Simulation summary

| Compound | System | Theory | C<sub>Q</sub>(⁶⁹Ga) [MHz] | Atomic spin population (Voronoi partitioning) [electrons] |
|---|---|---|---|---|
| GaN | Mg substituting for Ga adjacent to As substituting for N (MgGa–AsN), charge 0, spin 1/2, about C3v symmetry, nucleus: Ga with 4 N at 1.94 to 1.95 Å, 4.64 Å from the atom with the most spin, mean of 6 alike | r2SCAN on HSE06 geometries | 2.53 | 0.001 |